- adsorbate-free Ir(111), surface Ir atom (bonded to 9 Ir, and to Mo of the adsorbate; 0.1 Å above the adsorbate-free surface's top heavy atom; one of 2 alike) beside the adsorbed product of the step MoO2Cl* → MoO2* + Cl* (earlier: MoO2Cl2 dissociates at its bond to Cl), adsorbate coverage of 0.98 per nm²: r2SCAN+rVV10 (remark: the product may have lower forms) shortest Ir-Ir bond distance 2.62 Å, d_max(Ir–Ir) 2.86 Å, r(Ir_surf–Mo_ads) 2.48 Å